First-principles data

r2SCAN+rVV10 run on YCuSnTeSe2 (space group #63) finished: cell volume per atom = 25 Å³ per atom
r2SCAN+rVV10 run on NaGaSiSe4 (space group #63) finished: magnitude of the Ga quadrupole coupling constant = 5.98 MHz, Ga NQR frequency ν_NQR (highest line) = 3.01 MHz, Vzz(Si) = 0.42 ×10²¹ V/m², EFG asymmetry parameter η at the Si site = 0.30
r2SCAN run on Sc5RhPt4 (space group #123) finished: plasma frequency = 6.19 eV, root-mean-square Fermi velocity = 7.06 ×10⁵ m/s, ρλ = 9.59 ×10⁻¹⁶ Ω m², minimum unscreened plasma frequency = 5.62 eV, largest principal value of ωp = 6.45 eV, ρλ product along the best axis = 8.80 ×10⁻¹⁶ Ω m²
r2SCAN run on MnRuPdAl (space group #216) finished: reflectance at 450 nm = 49 %, reflectance at 550 nm = 50 %, reflectance at 633 nm = 48 %, reflectance at 650 nm = 48 %
r2SCAN run on Sr2Ir3CuGa4 (space group P-4m2) finished: resistivity–mean free path product along the worst axis = 27.9 ×10⁻¹⁶ Ω m²
r2SCAN run on CaRh2In2 (space group P4/mbm) finished: Ca 3d partial density of states at the Fermi level per eV per Ca atom = 0.17, Rh 4d partial density of states at the Fermi level per eV per Rh atom = 0.38, In 5s partial density of states at the Fermi level per eV per In atom = 0.027, In 5p partial density of states at the Fermi level per eV per In atom = 0.28
r2SCAN run on Ta6Nb5Pt (space group #71) finished: bare Drude plasma energy = 5.70 eV, smallest principal value of unscreened ħω_p = 5.06 eV, lowest plasmon energy = 14.35 eV, Q_LSP (−ε′/ε″) at 633 nm = 0.37, solar absorptivity of the opaque material = 33 %, daylight transmittance of a 10 nm film = 22 %
r2SCAN run on PaRhIn5 (space group P4/mmm) finished: plasma frequency = 3.28 eV, root-mean-square Fermi velocity = 4.15 ×10⁵ m/s, ρλ = 21.2 ×10⁻¹⁶ Ω m², minimum unscreened plasma frequency = 2.12 eV, largest principal value of ωp = 3.73 eV, ρλ product along the best axis = 17.0 ×10⁻¹⁶ Ω m²
r2SCAN+rVV10 shifted to the HSE06 gap run on C16H12ClN3S (space group #2) finished: refractive index n at 42° from [010] (λ = 589 nm) = 1.60, n(589 nm) at 15° from the a axis = 2.01, RI at 589 nm (31° from the c axis) = 2.74
r2SCAN run on CrNi14Al (space group #123) finished: cell volume per atom = 11 Å³ per atom
r2SCAN+rVV10 run on Cs2BeSnSe4 (space group #70) finished: cesium 5p occupation number per atom = 6.0, mean energy of the filled cesium 5p states measured from the valence band edge = -8.00 eV, tin 5s occupation number per atom = 1.2, mean energy of the filled tin 5s states measured from the valence band edge = -7.59 eV, tin 5p occupation number per atom = 2.1, selenium 4p occupation number per atom = 4.7
r2SCAN+U run on MgTiW(PO4)3 (space group #9) finished: Ti local moment = -0.70 Bohr magnetons, W local moment = 0.91 Bohr magnetons
r2SCAN+U run on SrCo2Fe(PO4)3 (space group #74) finished: bulk modulus B0 = 117 GPa
r2SCAN run on LuBiO4 (space group #15) finished: average Bader charge of Lu = 2.27 e, average Bader charge of Bi = 2.57 e, average Bader charge of O = -1.21 e
r2SCAN run on Hf3TaC2As2 (space group #156) finished: imaginary part of the interband dielectric function at 3 eV = 12, imaginary part of the interband dielectric function at 5 eV = 10
r2SCAN with spin–orbit coupling run on Cs2Rb5O2Br3 (space group #139) finished: valence-band spin splitting Δv = 0.00 meV, valence-band spin-splitting coefficient α = 0.00 eV Å, conduction band spin-splitting energy = 0.00 meV, spin-splitting parameter α of the conduction band = 0.00 eV Å